1. V₂N (P3̄1m, no. 162), Pt impurity, element-rich limits at μ_i = μ_i(pure element) or where a vacancy formation energy reaches zero, other compounds neglected: optB86b-vdW on r2SCAN geometries (remark: the same calculation in r2SCAN missed its lab check) equilibrium E_a for V-vacancy-assisted diffusion from the ground-state site, V-rich 4.98 eV, activation energy for V-vacancy-mediated diffusion at equilibrium under N-rich conditions, referenced to the most stable site 3.33 eV